Simulation summary

compound & case & method & remark & activation energy from the adsorbed state [eV] & energy of the transition state relative to the isolated reactants [eV] & activation energy of the reverse reaction [eV] & effective barrier, defined as the largest rise from any state to a later state [eV] \\
\hline
a-SiO2 with 4.1 F/nm² & etch step (*O)3SiF + Cl2(g) → (*O)2SiClF + *OCl (Cl2 breaking the Si-O back bond), at a site where one Si atom starts bonded to F at 1.56, O at 1.61, O at 1.62, O at 1.63 Å, 1.45 nm² cell & HSE06-D3(BJ)//r²SCAN+rVV10 & r2SCAN+rVV10 missed its lab check on barriers; a lower path may exist; a spin crossing wasn't calculated; one patch of a glass that a learned potential made; one site of one small amorphous model; the surface is metastable, as it has a lower form & 3.75 & 3.36 & 3.15 & 3.75 \\